Q: What does GGA-PBE give for Hf2TiMoSi4 (space group Pmmm)?
A: The ΔEf is -0.35 eV per atom.

Q: What does r²SCAN+rVV10 give for Zr3Ti2Si3 (space group P63/mcm) (remark: doubtful: it includes the strain energy of another functional's geometry)?
A: The ΔEf is -0.92 eV per atom.

Task: estimate the AM05 result for InAu2Sb3 (space group Imm2) (remark: doubtful: it includes the strain energy of another functional's geometry).
Answer: ΔEf 0.01 eV per atom

Task: estimate the GGA-PBEsol result for SnSi3C2Ge2 (space group Cm) (remark: doubtful: it includes the strain energy of another functional's geometry).
Answer: ΔEf 0.19 eV per atom

Q: What does r²SCAN give for Ti8Mo4CN3 (space group P-3m1)?
A: The ΔEf is -0.81 eV per atom.

Task: estimate the GGA-PBE result for Dy7V4InGe12 (space group P4/m).
Answer: ΔEf -0.51 eV per atom

Q: What does vdW-DF-cx give for In4B2P3Sb2As (space group Cm)?
A: The ΔEf is 0.06 eV per atom.

Q: What does r²SCAN+rVV10 give for Y4PO4I (space group C2/m) (remark: doubtful: it includes the strain energy of another functional's geometry)?
A: The ΔEf is -3.18 eV per atom.